Calculated properties

Q: What does PBEsol on rescaled r²SCAN geometries give for a free-standing 0.78 nm diameter [100] nanowire of Mo3Si [Pm-3n] (16 atoms per repeat, as Mo12Si4, 300 K, current along the wire) (remark: not checked against measurements)?
A: The Sharvin conductance at a Fermi-level offset of -0.2 eV is 7.49 G₀, the Sharvin conductance at a Fermi-level offset of -0.1 eV is 6.52 G₀, the Sharvin conductance at a Fermi-level offset of +0.1 eV is 5.30 G₀ and the Sharvin conductance at a Fermi-level offset of +0.2 eV is 5.58 G₀.

Q: What does LAK on r²SCAN geometries give for a Ga atom (bonded to 6 O; 3.71 Å from the defect) at an O vacancy holding one H (charge -1; as H on metal; the missing O was bonded to 1 In and 2 Ga; nearest metals Ga at 1.7 Å, In at 1.9 Å, Ga at 2.1 Å, Ga at 3.1 Å and Ga at 3.6 Å) in amorphous In-Ga mixed oxide with a molar In-to-Ga ratio of 1:5 (remark: such values missed their lab check; a learned potential made the glass; metals trap two of the electrons, and in HSE06 such forms are almost never as stable as charge +1)?
A: The nuclear quadrupole coupling constant C_Q of ⁷¹Ga is -12.7 MHz.

Q: What does HSE06-D3(BJ) on r²SCAN+rVV10 geometries give for 6-layer WS2 stacked AbA BcB CaC BcB CaC BcB from bottom to top (stacking listed bottom to top, anions in uppercase) (remark: not checked against measurements)?
A: The electrostatic potential offset between vacuum plateaus (top minus bottom) is -49.3 mV and the out-of-plane polarization P_2D (positive upward) is -0.437 pC/m.

Q: What does DFT-PBEsol give for Sn hopping between interstitial positions in quartz-type germanium oxide (path: the lowest for long-range travel along one line, charge +4) (remark: depends on the cell's size; not checked against measurements)?
A: The Em is 0.86 eV.

Q: What does HSE06 on r²SCAN geometries give for an O atom (bonded to 3 In and 1 Zn; 2.96 Å from the defect) (the higher in coupling of 2 such) at an O vacancy with one H 3.8 Å away (charge -1; as H on metal; the missing O was bonded to 1 Ga and 2 Zn; the metals nearest to the vacant site are In at 1.6 Å, In at 1.8 Å, Zn at 1.9 Å, Zn at 3.5 Å and In at 3.6 Å) in amorphous oxide with a metal composition of In:Ga:Zn = 5:1:3 (remark: such values missed their lab check; a learned potential made the glass; it may ionize in a larger cell; metals trap two of the electrons, and in HSE06 such forms are almost never as stable as charge +1)?
A: The C_Q(¹⁷O) is 2.94 MHz.

Task: estimate the DFT (r2SCAN) result for an O atom (neighbours Ga at 1.84 Å (which has 4 O), Zn at 1.89 Å (4 O), Ga at 1.90 Å (4 O); 2.04 Å from the defect) at an O vacancy (charge +2; the missing O was bonded to 1 Ga and 2 Zn; nearest metals Zn at 1.9 Å, Ga at 2.2 Å, Zn at 2.6 Å, Ga at 3.2 Å and Ga at 3.9 Å) in amorphous Ga-Zn mixed oxide with a molar Ga-to-Zn ratio of 1:2 (remark: such values missed their lab check; a learned potential made the glass; includes a lasting rearrangement of the glass).
Answer: C_Q(¹⁷O) 5.84 MHz and electric field gradient asymmetry parameter 0.77

Q: What does r²SCAN-D4/SMD//B3LYP-D4 with no outer waters give for the aqueous conversion of [Fe(C2H3O2)2(H2O)4] (octahedral, quintet, ligand bound by 2 carboxyl O) to [Fe(C2H3O2)2(H2O)3] (octahedral, quintet, ligand bound by 3 carboxyl O) (balanced by liquid water; ligand, in any protonation state: acetate) (remark: not checked against measurements)?
A: The standard Gibbs energy change (ΔG°, 25 °C) is -0.5 kJ/mol.

Q: What does PBEsol on r²SCAN geometries give for In substituting for Pd in dipalladium silicide [P-62m, No. 189] (most stable of the symmetry-inequivalent sites, chemical-potential limits from the pure elements or the onset of spontaneous vacancies, other compounds neglected) (remark: not checked against measurements)?
A: The defect formation energy of dissolved In, Pd-rich chemical potentials, bulk In reference is 1.25 eV and the defect formation energy of dissolved In, Si-rich chemical potentials, bulk In reference is 0.10 eV.

Q: What does HSE06 ΔSCF on r²SCAN geometries give for a complex of Si substituting for Hf and Li at an interstitial site in monoclinic hafnium dioxide (charge -1, atom: Li with 5 O at 1.95 to 2.23 Å, 1 Si at 2.21 Å and 4 Hf at 2.65 to 2.81 Å, part of the defect) (remark: such values missed their lab check, which had only other elements)?
A: The Li 1s XPS chemical shift vs. Li on the Hf site (q = -3) is -0.81 eV.

Task: estimate the CCSD(T)//ωB97X-D3(BJ) result for the gas-phase dissociative ionization e⁻ + SbCl2(OSiMe3) → SbCl2⁺ + OSiMe3 + 2 e⁻ (remark: not checked against measurements).
Answer: thermochemical threshold at 0 K 12.29 eV

Q: What does LAK on r²SCAN geometries give for a Zn atom (bonded to 4 O; 3.41 Å from the defect) at an O vacancy holding one H (charge +1; as H on metal; the missing O was bonded to 3 Ga; nearest metals Ga at 1.6 Å, Ga at 2.7 Å, Ga at 3.2 Å, Ga at 3.4 Å and Zn at 3.4 Å) in amorphous Ga-Zn mixed oxide with a molar Ga-to-Zn ratio of 2:1 (remark: such values missed their lab check; a learned potential made the glass)?
A: The nuclear quadrupole coupling constant C_Q of ⁶⁷Zn is 21.5 MHz.

Task: estimate the r²SCAN ΔSCF result for a complex of an As antisite on the Ga site and Mg substituting for Ga in gallium(III) arsenide (charge -1, atom: As with 3 Ga at 2.41 to 2.42 Å and 1 Mg at 2.53 Å, 2.5 Å from the defect) (remark: such values missed their lab check; one k-point can split like atoms by about 0.3 eV).
Answer: EB(As 3d) − EB(As 3d, perfect crystal) -0.63 eV, initial-state component of the arsenic 3d XPS chemical shift, referenced to the defect-free host -0.72 eV and final-state contribution to the As 3d core-level shift relative to the perfect crystal 0.09 eV